Computed values

Compound, Symmetry, System, Theory, Remark, Hall carrier concentration nH at 295 K (from the magnitude of the mean RH) [×10²² cm⁻³], Hall mobility at 295 K divided by the mean free path in nm [cm2/V·s]
fcc thallium, -, r2SCAN-optimized geometry, LAK + Boltzmann transport with a constant mean free path, the same calculation in r2SCAN missed its lab check; the lattice has imaginary phonons at 295 K in one or more functionals, 7.76, 1.00
Cu3P (copper(I) phosphide), "P-3m1, No. 164", r2SCAN-optimized geometry, PBEsol + Boltzmann transport with a constant mean free path, the same calculation in r2SCAN missed its lab check; the lattice has imaginary phonons at 295 K in one or more functionals, 3.86, 1.23